Computed values

amorphous Al2O3 with 7.2 F per nm², F atom (in F6Mo; bonded to Mo, and to Al of the surface; one of 4 alike) of reacted MoF6 (turned into F6MoO (with O from the slab, on Al)), coverage 0.90 per nm² by r2SCAN on r2SCAN+rVV10 geometries (remark: one small patch, and a learned potential made the glass; the surface is metastable, as it has a lower form; other products may be lower) => Q_Bader of F (ground state) -0.71 e, q_Bader(F) with the core hole (hole charge included) -0.02 e, adsorbate's uptake of Bader electrons in response to core ionisation (overstates the charge transfer) 0.22, full span of initial-state F 1s XPS shifts within the set of like atoms (highest − lowest) 0.64 eV
HfO₂ (amorphous, 6.7 surface OH per nm²), F atom (bonded to B, and to Hf of the surface) of intact adsorbed BF3, at a coverage of 0.84/nm² by r2SCAN on r2SCAN+rVV10 geometries (remark: one small patch, and a learned potential made the glass; a bond of the surface opens) => Q_Bader of F (ground state) -0.83 e, q_Bader(F) with the core hole (hole charge included) -0.03 e, adsorbate's uptake of Bader electrons in response to core ionisation (overstates the charge transfer) 0.16
bare C54-TiSi2(001), F atom (bonded to Mo, and to 2 Ti of the surface) of intact adsorbed MoF6, coverage 0.64 per nm² by r2SCAN on r2SCAN+rVV10 geometries (remark: the thin slab distorts; the surface is metastable, as it has a lower form; partly dissociated, with a bond stretched by over 18%; at best metastable, as a reacted form is lower; a bond of the surface opens) => Q_Bader of F (ground state) -0.80 e, q_Bader(F) with the core hole (hole charge included) -0.12 e, adsorbate's uptake of Bader electrons in response to core ionisation (overstates the charge transfer) 0.47
pristine TiN(100), F atom (bonded to B) of intact adsorbed BF3, at a coverage of 0.86/nm² by r2SCAN on r2SCAN+rVV10 geometries => Q_Bader of F (ground state) -0.86 e, q_Bader(F) with the core hole (hole charge included) -0.06 e, adsorbate's uptake of Bader electrons in response to core ionisation (overstates the charge transfer) 0.27